Relaxed structures from a DFT study of these cases:
- Si on Ga's site with added H near the interface of amorphous SiO2 on β-Ga2O3(-201)
- Si on Ga's site near the interface of amorphous SiO2 on β-Ga2O3(-201)

They can include metastable forms and reference structures, such as a clean host or a free molecule. Learned potentials proposed many of the starting structures, and made any amorphous part.

A periodic cell (Ga59HO156Si34, charge +2), relaxed in r2SCAN:
250
Lattice="10.5862 0 0 0.3246 10.5813 0 0 0 27.0751" pbc="T T T"
Ga 4.087 6.821 0.291
Ga 7.991 0.597 0.362
Ga 10.26 2.889 0.635
Ga 1.753 4.76 0.692
O 9.774 1.109 0.851
O 3.503 5.164 0.878
O 5.808 7.164 0.901
O 8.049 9.398 0.895
O 8.971 6.537 1.062
O 2.064 0.337 1.225
O 1.411 3.036 1.157
Ga 6.371 8.834 1.262
O 10.757 8.886 1.272
O 6.947 1.64 1.42
O 3.024 7.991 1.384
O 4.111 2.386 1.491
O 6.295 4.484 1.481
O 5.137 10.105 1.527
O 9.081 3.846 1.611
O 0.84 5.952 1.735
Ga 4.554 4.093 2.227
Ga 0.139 0.078 2.279
Ga 5.317 1.216 2.325
Ga 7.44 3.235 2.31
Ga 6.577 6.115 2.342
Ga 9.027 8.451 2.266
Ga 2.469 2.091 2.416
Ga 1.474 7.544 2.427
Ga 3.506 9.61 2.389
Ga 9.693 5.452 2.54
O 7.184 8.002 2.97
O 0.783 1.51 3.343
O 1.692 9.308 3.337
O 9.516 10.044 3.28
O 2.98 3.667 3.437
O 5.081 5.68 3.419
O 10.03 7.28 3.432
O 3.478 0.736 3.463
O 5.783 2.881 3.468
O 7.958 5.321 3.472
O 6.346 0.133 3.655
O 8.513 2.284 3.703
O 4.49 8.55 3.686
O 10.684 4.398 3.811
O 2.296 6.549 3.832
Ga 8.028 0.597 4.173
Ga 10.223 2.674 4.206
Ga 1.834 4.817 4.23
Ga 6.155 9.068 4.194
Ga 4.031 6.876 4.263
Ga 1.534 9.405 5.218
Ga 3.398 0.929 5.295
Ga 5.596 3.069 5.266
Ga 7.79 5.185 5.296
Ga 9.948 7.29 5.283
O 5.072 1.41 5.898
O 7.276 3.539 5.922
O 1.018 7.766 5.907
O 3.193 9.841 5.876
O 9.432 5.667 6.001
O 8.743 8.483 6.022
O 5.993 9.174 6.043
O 0.051 0.006 6.055
O 7.879 0.682 6.076
O 2.249 2.125 6.106
O 10.085 2.788 6.103
O 4.454 4.241 6.116
O 1.681 4.905 6.121
O 6.604 6.381 6.057
O 3.865 7.027 6.127
Ga 7.159 7.957 6.963
Ga 6.084 0.359 7.113
Ga 0.695 1.535 7.101
Ga 8.306 2.416 7.088
Ga 2.899 3.649 7.115
Ga 10.531 4.504 7.1
Ga 5.06 5.775 7.106
Ga 2.1 6.65 7.081
Ga 4.216 8.798 7.114
Ga 9.396 10.02 7.053
O 9.487 1.185 8.133
O 3.286 5.407 8.135
O 5.484 7.55 8.104
O 2.692 8.177 8.147
O 7.597 9.616 8.089
O 4.861 10.334 8.127
O 6.766 1.85 8.193
O 1.104 3.292 8.185
O 8.979 3.918 8.213
O 0.557 6.029 8.178
O 10.389 8.919 8.309
O 1.693 0.478 8.36
O 3.905 2.609 8.403
O 6.107 4.728 8.376
O 8.205 6.845 8.418
Ga 10.026 7.237 8.88
Ga 1.51 9.381 8.861
Ga 3.381 0.929 8.968
Ga 5.586 3.051 8.963
Ga 7.793 5.041 8.953
H 7.718 7.337 9.207
Ga 5.258 7.636 9.946
Ga 7.449 9.788 9.933
Ga 9.319 1.345 9.99
Ga 3.097 5.515 9.976
Ga 0.954 3.39 10.051
O 7.128 7.902 10.34
O 9.144 10.226 10.441
O 4.792 5.962 10.498
O 0.405 1.747 10.624
O 2.618 3.879 10.652
O 9.669 7.202 10.733
O 4.227 8.898 10.695
O 1.278 9.376 10.705
O 5.991 0.283 10.823
O 3.167 1.134 10.794
O 5.599 3.267 10.826
O 7.726 5.355 10.827
O 1.97 6.766 10.75
O 10.343 4.526 10.997
O 8.19 2.394 11.086
Si 7.993 6.986 11.649
Ga 10.185 9.174 11.642
Ga 0.483 6.145 11.72
Ga 2.692 8.366 11.707
Ga 5.738 4.944 11.819
Ga 1.472 0.708 11.915
Ga 6.487 1.809 11.883
Ga 4.645 10.477 11.946
Ga 3.59 2.809 12.009
Ga 8.757 3.991 11.968
O 8.473 8.539 12.323
O 6.444 6.638 12.471
O 10.368 0.124 12.687
O 2.922 9.991 12.67
O 4.836 1.6 12.753
O 0.608 7.856 12.833
O 1.968 2.294 12.943
O 4.231 4.446 12.869
O 8.864 6.094 12.912
O 1.429 5.154 13.024
O 3.653 7.265 12.961
O 7.019 3.804 13.142
O 5.648 9.406 13.189
O 7.526 0.696 13.304
O 9.704 3.016 13.367
Ga 9.241 1.247 13.522
Ga 7.42 9.504 13.502
Ga 3.1 5.691 13.639
Ga 0.871 3.525 13.736
Ga 5.348 7.674 13.687
Si 8.399 6.646 14.46
Si 0.557 7.898 14.475
O 7.368 7.906 14.54
Si 6.992 3.928 14.812
O 0.872 9.401 14.945
O 1.66 6.863 15.038
O 9.769 7.269 15.069
O 7.813 5.302 15.166
O 7.655 2.57 15.444
O 0.738 4.194 15.436
O 4.836 7.223 15.363
O 9.334 0.568 15.472
O 5.513 4.026 15.477
O 3.141 5.174 15.639
Si 1.498 5.499 15.954
Si 0.547 10.492 16.083
O 1.201 1.182 16.252
Si 8.098 1.321 16.37
O 3.264 2.812 16.383
Si 4.195 4.123 16.401
Si 4.862 8.032 16.732
O 6.92 0.316 16.814
O 3.918 9.379 16.789
O 6.394 8.475 17.099
Si 2.161 2.043 17.285
O 0.933 5.959 17.357
O 0.439 9.646 17.427
O 8.931 1.751 17.657
O 4.486 4.59 17.921
O 4.247 7.149 17.958
Si 6.779 9.779 17.966
O 3.067 1.08 18.177
O 8.082 4.145 18.153
Si 3.827 10.125 18.246
O 1.321 2.982 18.301
O 9.131 6.429 18.684
Si 8.456 2.737 18.849
Si 4.863 5.928 18.812
O 6.465 6.139 18.795
Si 10.75 6.293 18.753
O 5.387 10.139 18.767
Si 0.976 9.255 18.926
O 8.021 9.531 18.975
Si 7.889 5.466 19.087
O 2.572 9.478 19.072
O 0.732 7.701 19.246
O 7.091 2.165 19.509
Si 0.641 3.466 19.715
O 0.552 5.081 19.729
O 9.734 2.84 19.82
O 10.546 10.132 19.84
O 4.28 5.925 20.315
Si 8.997 9.797 20.263
O 7.897 4.959 20.618
Si 6.914 1.551 21.019
O 1.431 3.053 21.032
O 8.062 0.433 21.103
O 5.445 0.909 21.216
O 9.105 8.546 21.284
O 3.286 10.296 21.711
Si 4.373 5.605 21.93
O 7.303 2.734 22.04
Si 7.282 4.352 22.001
O 5.722 4.737 22.127
Si 4.126 0.812 22.155
O 3.532 2.293 22.239
Si 2.328 3.341 22.348
O 3.017 4.803 22.327
O 0.873 8.794 22.53
Si 9.813 8.652 22.753
Si 2.15 9.784 22.819
O 4.501 6.885 22.918
O 8.248 4.916 23.155
O 1.178 0.587 23.316
O 9.26 10.001 23.482
O 9.303 7.342 23.559
O 4.607 0.45 23.654
O 1.426 3.111 23.703
O 3.059 9.191 24.014
Si 8.251 6.218 24.117
O 6.713 6.634 24.247
Si 0.89 1.736 24.389
Si 5.198 7.16 24.392
Si 4.399 9.887 24.646
O 9.896 1.605 24.733
O 5.493 8.73 24.738
Si 8.977 0.238 24.875
O 8.707 5.8 25.597
O 4.253 6.611 25.574
O 7.657 0.71 25.651
O 1.622 1.456 25.83
O 9.914 9.695 25.901
O 4.059 10.52 26.103
O 0.235 7.223 26.322
O 1.795 9.385 26.334
Si 2.237 0.192 26.656
O 10.698 4.63 26.724
Si 0.364 8.782 26.687
Si 9.773 6.04 26.756

A periodic cell (Ga59HO156Si34, charge +2), relaxed in r2SCAN:
250
Lattice="10.5862 0 0 0.3246 10.5813 0 0 0 27.0751" pbc="T T T"
Ga 4.1 6.826 0.294
Ga 8 0.59 0.366
Ga 10.27 2.885 0.629
Ga 1.763 4.758 0.686
O 9.785 1.104 0.849
O 3.514 5.163 0.868
O 5.821 7.166 0.907
O 8.058 9.392 0.902
O 1.423 3.032 1.148
O 8.978 6.527 1.056
O 2.074 0.33 1.23
Ga 6.382 8.833 1.292
O 10.766 8.88 1.272
O 6.958 1.627 1.435
O 3.043 7.989 1.397
O 4.12 2.38 1.494
O 6.301 4.474 1.476
O 5.146 10.105 1.533
O 9.09 3.838 1.608
O 0.854 5.952 1.73
Ga 4.56 4.09 2.221
Ga 0.154 0.077 2.274
Ga 5.323 1.209 2.337
Ga 7.449 3.231 2.308
Ga 6.587 6.107 2.335
Ga 9.041 8.452 2.27
Ga 2.477 2.091 2.415
Ga 1.486 7.541 2.427
Ga 3.526 9.605 2.403
Ga 9.704 5.45 2.532
O 7.2 7.996 2.981
O 0.792 1.51 3.341
O 1.71 9.306 3.338
O 9.531 10.046 3.279
O 2.987 3.67 3.435
O 5.088 5.675 3.413
O 10.044 7.279 3.428
O 3.488 0.737 3.469
O 5.79 2.872 3.469
O 7.965 5.314 3.461
O 6.351 0.113 3.674
O 8.518 2.287 3.705
O 4.518 8.55 3.705
O 10.702 4.392 3.791
O 2.306 6.553 3.838
Ga 8.034 0.596 4.163
Ga 10.229 2.678 4.196
Ga 1.843 4.821 4.232
Ga 6.189 9.041 4.242
Ga 4.046 6.873 4.263
Ga 1.556 9.401 5.214
Ga 3.418 0.926 5.3
Ga 5.601 3.07 5.264
Ga 7.788 5.201 5.286
Ga 9.95 7.296 5.281
O 5.086 1.413 5.914
O 7.275 3.553 5.921
O 1.019 7.775 5.915
O 3.209 9.842 5.889
O 0.072 0.006 6.047
O 9.454 5.649 5.955
O 6.597 6.392 6.041
O 8.745 8.493 6.01
O 7.89 0.691 6.07
O 2.27 2.132 6.105
O 10.094 2.796 6.097
O 4.453 4.241 6.109
O 1.682 4.914 6.126
O 3.872 7.026 6.129
O 6.022 9.152 6.088
Ga 9.404 10.016 7.02
Ga 6.103 0.346 7.114
Ga 0.708 1.547 7.07
Ga 8.312 2.432 7.07
Ga 2.905 3.661 7.112
Ga 10.522 4.53 7.114
Ga 5.065 5.781 7.088
Ga 2.092 6.654 7.089
Ga 7.21 7.91 7.064
Ga 4.252 8.79 7.118
O 9.499 1.188 8.102
O 3.285 5.408 8.136
O 5.49 7.544 8.133
O 2.712 8.176 8.137
O 7.61 9.638 8.1
O 4.87 10.342 8.141
O 6.795 1.849 8.206
O 1.107 3.307 8.179
O 8.969 3.913 8.228
O 0.544 6.062 8.197
O 8.234 6.835 8.316
O 10.378 8.95 8.326
O 1.691 0.501 8.351
O 3.916 2.63 8.419
O 6.093 4.742 8.365
Ga 7.791 5.149 8.85
Ga 9.925 7.258 8.84
Ga 1.522 9.382 8.791
Ga 5.613 3.061 8.943
Ga 3.383 0.945 8.952
Ga 9.34 1.333 9.92
Ga 7.429 9.778 9.923
Ga 0.948 3.415 10.033
Ga 3.118 5.516 9.967
Ga 5.334 7.614 9.97
O 4.807 5.949 10.521
O 7.116 7.995 10.546
O 9.116 10.248 10.47
O 0.387 1.776 10.624
O 1.343 9.388 10.649
O 2.612 3.887 10.66
O 4.273 8.879 10.704
O 5.986 0.3 10.826
O 3.147 1.137 10.787
O 5.695 3.268 10.816
O 7.742 5.349 10.79
O 1.994 6.771 10.751
O 9.638 7.272 10.767
O 10.343 4.571 10.97
O 8.304 2.28 11.273
Ga 10.28 9.198 11.514
Si 7.95 6.908 11.571
Ga 0.511 6.159 11.704
Ga 2.733 8.352 11.679
Ga 1.494 0.703 11.901
Ga 6.422 1.819 11.898
Ga 5.707 4.909 11.85
Ga 4.645 10.465 11.917
Ga 3.523 2.807 12.035
Ga 8.761 4.069 11.959
O 6.443 6.582 12.503
O 8.61 8.66 12.523
O 10.378 0.13 12.636
O 2.929 9.974 12.654
O 4.78 1.601 12.752
O 0.616 7.863 12.824
O 4.199 4.421 12.883
O 8.829 6.133 12.903
Ga 9.147 1.386 12.983
O 1.927 2.287 12.956
O 1.418 5.151 13.03
O 3.649 7.248 12.963
O 7.001 3.8 13.151
H 9.152 8.279 13.23
O 5.641 9.405 13.206
O 7.471 0.758 13.332
O 9.683 3.104 13.356
Ga 3.086 5.684 13.663
Ga 5.342 7.656 13.672
Ga 7.351 9.614 13.683
Ga 0.85 3.527 13.766
Si 8.363 6.617 14.484
Si 0.599 7.906 14.472
O 7.359 7.908 14.546
Si 6.984 3.887 14.83
O 0.905 9.402 14.926
O 1.661 6.844 15.046
O 9.754 7.304 14.995
O 7.806 5.277 15.18
O 4.839 7.206 15.35
O 9.274 0.423 15.537
O 7.654 2.552 15.463
O 5.498 4 15.481
O 0.722 4.198 15.458
O 3.136 5.157 15.656
Si 1.499 5.489 15.982
Si 0.496 10.466 16.082
O 1.142 1.172 16.265
Si 8.105 1.268 16.351
O 3.23 2.79 16.384
Si 4.182 4.085 16.414
Si 4.852 8.008 16.728
O 6.872 0.304 16.786
O 3.907 9.351 16.785
O 6.383 8.455 17.096
Si 2.121 2.015 17.285
O 0.923 5.973 17.369
O 0.489 9.565 17.406
O 8.892 1.723 17.665
O 4.478 4.553 17.93
O 4.232 7.109 17.938
Si 6.763 9.773 17.953
O 8.072 4.139 18.144
O 3.033 1.048 18.166
Si 3.813 10.1 18.243
O 1.306 2.967 18.311
O 9.118 6.425 18.68
Si 8.426 2.724 18.839
Si 4.854 5.902 18.808
O 6.454 6.125 18.784
Si 10.736 6.285 18.772
O 5.373 10.123 18.761
Si 0.985 9.223 18.923
O 8.013 9.534 18.956
Si 7.878 5.455 19.084
O 2.582 9.437 19.086
O 0.726 7.679 19.287
O 7.054 2.178 19.512
Si 0.61 3.446 19.72
O 0.526 5.061 19.731
O 9.703 2.825 19.814
O 10.547 10.125 19.806
Si 8.999 9.801 20.239
O 4.273 5.911 20.31
O 7.884 4.953 20.614
Si 6.909 1.547 21.017
O 1.388 3.044 21.048
O 8.076 0.447 21.074
O 5.455 0.878 21.231
O 9.099 8.557 21.271
O 3.286 10.283 21.707
Si 4.365 5.594 21.926
O 7.296 2.726 22.044
Si 7.275 4.344 22
Si 4.118 0.808 22.148
O 5.713 4.727 22.126
O 3.528 2.292 22.18
Si 2.321 3.332 22.338
O 3.006 4.795 22.318
O 0.867 8.792 22.521
Si 9.805 8.657 22.742
Si 2.146 9.777 22.814
O 4.493 6.875 22.912
O 8.244 4.913 23.148
O 1.176 0.583 23.305
O 9.291 7.346 23.545
O 9.258 10.006 23.478
O 4.564 0.483 23.666
O 1.449 3.097 23.711
O 3.05 9.188 24.015
Si 8.248 6.217 24.108
O 6.71 6.625 24.246
Si 0.903 1.724 24.391
Si 5.199 7.166 24.379
Si 4.393 9.887 24.638
O 9.909 1.6 24.742
O 5.504 8.743 24.682
Si 8.985 0.235 24.876
O 8.713 5.798 25.586
O 4.258 6.641 25.574
O 7.666 0.708 25.656
O 1.642 1.435 25.826
O 9.923 9.688 25.896
O 4.071 10.488 26.113
O 0.24 7.216 26.317
O 1.804 9.37 26.342
Si 2.25 0.174 26.662
O 10.705 4.625 26.719
Si 9.777 6.034 26.748
Si 0.369 8.773 26.686

A periodic cell (Ga59HO156Si34, charge +2), relaxed in r2SCAN:
250
Lattice="10.5862 0 0 0.3246 10.5813 0 0 0 27.0751" pbc="T T T"
Ga 4.108 6.826 0.289
Ga 8.006 0.59 0.36
Ga 10.275 2.887 0.621
Ga 1.77 4.759 0.679
O 9.79 1.107 0.846
O 3.521 5.164 0.864
O 5.828 7.165 0.906
O 8.062 9.393 0.897
O 1.427 3.035 1.145
O 8.988 6.533 1.053
O 2.076 0.336 1.228
Ga 6.387 8.833 1.289
O 10.775 8.883 1.268
O 6.963 1.626 1.428
O 3.049 7.991 1.388
O 4.126 2.379 1.485
O 6.308 4.475 1.472
O 5.15 10.105 1.527
O 9.095 3.84 1.6
O 0.86 5.952 1.724
Ga 4.566 4.089 2.213
Ga 0.16 0.08 2.27
Ga 5.328 1.209 2.329
Ga 7.455 3.23 2.3
Ga 6.592 6.107 2.333
Ga 9.046 8.452 2.26
Ga 2.483 2.091 2.407
Ga 1.491 7.544 2.417
Ga 3.53 9.606 2.397
Ga 9.709 5.45 2.526
O 7.207 7.997 2.978
O 0.797 1.512 3.337
O 1.716 9.308 3.331
O 9.536 10.046 3.273
O 2.995 3.669 3.425
O 5.094 5.674 3.409
O 10.05 7.281 3.417
O 3.495 0.738 3.462
O 5.796 2.869 3.461
O 7.971 5.317 3.457
O 6.355 0.113 3.668
O 8.521 2.286 3.699
O 4.524 8.551 3.698
O 10.705 4.394 3.785
O 2.312 6.555 3.828
Ga 8.037 0.595 4.157
Ga 10.232 2.68 4.187
Ga 1.85 4.821 4.215
Ga 6.195 9.042 4.238
Ga 4.05 6.875 4.253
Ga 1.556 9.407 5.206
Ga 3.425 0.923 5.292
Ga 5.61 3.062 5.255
Ga 7.792 5.204 5.283
Ga 9.954 7.302 5.264
O 5.091 1.409 5.911
O 7.28 3.556 5.915
O 9.459 5.657 5.948
O 1.022 7.776 5.9
O 3.211 9.841 5.879
O 0.069 0.02 6.023
O 6.601 6.395 6.034
O 8.749 8.493 6.004
O 7.887 0.689 6.065
O 2.274 2.127 6.098
O 10.092 2.803 6.089
O 4.468 4.237 6.101
O 1.698 4.907 6.107
O 3.875 7.026 6.12
O 6.023 9.151 6.086
Ga 9.406 10.028 7.003
Ga 6.105 0.34 7.117
Ga 0.707 1.548 7.061
Ga 8.312 2.443 7.072
Ga 2.913 3.659 7.092
Ga 10.526 4.522 7.093
Ga 5.075 5.777 7.077
Ga 2.109 6.653 7.065
Ga 7.21 7.914 7.058
Ga 4.245 8.793 7.115
O 9.497 1.197 8.09
O 3.306 5.404 8.123
O 5.482 7.536 8.126
O 2.701 8.182 8.129
O 7.605 9.623 8.111
O 4.862 10.343 8.13
O 6.798 1.849 8.192
O 1.104 3.301 8.163
O 8.961 3.934 8.229
O 0.572 6.047 8.155
O 1.685 0.499 8.343
O 8.237 6.844 8.312
O 10.389 8.963 8.285
O 3.918 2.634 8.409
O 6.095 4.753 8.377
Ga 9.957 7.258 8.726
Ga 1.516 9.387 8.809
Ga 3.377 0.951 8.932
Ga 5.621 3.059 8.923
Ga 7.788 5.168 8.89
Ga 9.324 1.327 9.912
Ga 3.134 5.48 9.95
Ga 7.445 9.732 9.946
Ga 0.924 3.4 10.014
Ga 5.312 7.587 9.955
O 9.135 10.237 10.452
O 0.376 1.761 10.612
O 2.59 3.867 10.644
O 4.804 5.939 10.573
O 9.749 7.217 10.648
O 7.073 7.921 10.574
O 2.014 6.753 10.695
O 4.243 8.846 10.688
O 1.295 9.394 10.667
O 5.974 0.274 10.787
O 3.126 1.123 10.767
O 5.715 3.238 10.794
O 7.717 5.443 10.828
O 10.323 4.56 10.95
O 8.296 2.29 11.264
Si 8.253 7.058 11.458
Ga 2.672 8.357 11.647
Ga 10.244 9.214 11.634
Ga 0.569 6.12 11.656
Ga 1.467 0.684 11.891
Ga 6.423 1.77 11.886
Ga 5.636 4.819 11.853
Ga 4.636 10.449 11.872
Ga 3.469 2.753 12.033
Ga 8.725 4.107 11.957
O 8.599 8.538 12.336
O 2.93 9.969 12.639
O 10.368 0.157 12.676
O 4.767 1.575 12.719
O 0.637 7.831 12.791
O 4.119 4.345 12.876
O 8.755 6.133 12.857
O 6.053 6.362 12.935
Ga 9.114 1.407 12.979
O 1.885 2.257 12.957
O 1.384 5.119 13.016
O 3.482 7.273 12.99
O 5.668 9.388 13.127
O 6.976 3.765 13.15
O 7.474 0.676 13.273
O 9.648 3.125 13.356
Ga 7.452 9.46 13.487
Ga 3.05 5.642 13.646
H 6.391 5.961 13.747
Ga 0.82 3.507 13.773
Ga 5.057 7.825 13.758
Si 8.418 6.673 14.447
Si 0.598 7.88 14.442
O 7.407 7.927 14.55
Si 7.004 3.866 14.832
O 0.894 9.376 14.917
O 1.683 6.831 15.024
O 9.821 7.203 15.024
O 7.776 5.311 15.096
O 4.771 7.291 15.429
O 7.683 2.539 15.455
O 5.518 3.998 15.488
O 0.738 4.191 15.462
O 9.282 0.41 15.563
O 3.149 5.148 15.642
Si 1.507 5.494 15.976
Si 0.51 10.449 16.078
O 1.163 1.158 16.263
Si 8.124 1.262 16.373
O 3.248 2.783 16.395
Si 4.192 4.085 16.413
Si 4.827 8.07 16.814
O 6.871 0.355 16.854
O 3.885 9.409 16.857
O 6.363 8.502 17.147
Si 2.116 2.027 17.288
O 0.947 5.98 17.37
O 0.525 9.562 17.412
O 8.925 1.747 17.669
O 4.481 4.58 17.922
O 4.221 7.145 18.006
Si 6.755 9.819 17.999
O 8.081 4.15 18.148
O 3.009 1.096 18.229
O 1.287 2.998 18.287
Si 3.803 10.155 18.316
O 9.132 6.433 18.677
Si 8.447 2.737 18.846
Si 4.863 5.912 18.822
O 6.463 6.137 18.771
Si 10.751 6.297 18.769
O 5.368 10.174 18.815
Si 0.992 9.235 18.939
O 8.004 9.549 18.994
Si 7.888 5.471 19.081
O 2.58 9.472 19.151
O 0.739 7.689 19.293
O 7.081 2.182 19.523
Si 0.625 3.465 19.716
O 0.541 5.079 19.737
O 9.717 2.848 19.83
O 10.544 10.138 19.808
O 4.3 5.893 20.328
Si 9.005 9.813 20.261
O 7.879 4.977 20.615
Si 6.935 1.564 21.033
O 1.428 3.057 21.029
O 8.093 0.457 21.106
O 5.476 0.909 21.251
O 9.118 8.563 21.283
O 3.315 10.303 21.722
Si 4.383 5.597 21.946
Si 7.293 4.363 22.007
O 7.328 2.746 22.053
Si 4.143 0.828 22.169
O 3.542 2.307 22.214
O 5.73 4.731 22.161
Si 2.332 3.345 22.341
O 3.018 4.808 22.338
O 0.893 8.803 22.522
Si 9.833 8.665 22.748
Si 2.17 9.79 22.819
O 4.512 6.89 22.917
O 8.273 4.934 23.145
O 1.188 0.592 23.31
O 9.284 10.014 23.481
O 9.325 7.357 23.559
O 4.595 0.491 23.682
O 1.44 3.111 23.702
O 3.071 9.201 24.021
Si 8.271 6.233 24.109
O 6.733 6.649 24.239
Si 0.91 1.736 24.39
Si 5.219 7.176 24.384
O 9.918 1.608 24.748
O 5.517 8.75 24.708
Si 4.412 9.898 24.651
Si 8.995 0.243 24.877
O 8.722 5.806 25.588
O 4.279 6.635 25.572
O 7.673 0.715 25.651
O 1.653 1.452 25.825
O 9.924 9.693 25.902
O 4.079 10.504 26.12
O 0.254 7.222 26.316
O 1.808 9.385 26.334
Si 2.255 0.188 26.659
O 10.713 4.628 26.713
Si 9.79 6.04 26.746
Si 0.378 8.78 26.682
